DFT results

formula & system & method & shortest intracluster Zn–Zn distance [angstrom] & shortest distance to a surface Ir atom [angstrom] & total Bader charge of the cluster [e] & net spin magnetization of the cluster by Hirshfeld partitioning [μ_B] & adhesion energy from a single-point free-cluster reference at the supported geometry (positive if bound) [eV] \\
\hline
6-atom Zn cluster on the Ir(111) surface & most favorable lying-down configuration & r²SCAN+rVV10 & 2.64 & 2.54 & 1.79 & 0.0 & 12.05 \\